First-principles data

We ran r2SCAN+U shifted to the HSE06 gap on CeCl2O2Sm (space group P4mm) and found that its real part of the refractive index at 589 nm with the electric field perpendicular to c is 1.96 and its index of refraction along c at a wavelength of 589 nm is 1.93.
We ran r²SCAN on CaIn3Sc5 (space group P63/mcm) and found that its local magnetic moment on In is -0.04 μ_B.
When CsNiVBr6 (space group C2) is calculated with r2SCAN+U+rVV10, the V–Br nearest-neighbor distance is 2.52 Å, the Ni–Br nearest-neighbor distance is 2.55 Å and the Cs–Br nearest-neighbor distance is 3.55 Å.
When Cl6InMgTi (space group Cc) is calculated with r2SCAN+U+rVV10, the net magnetic moment μ is 0.11 μB per atom.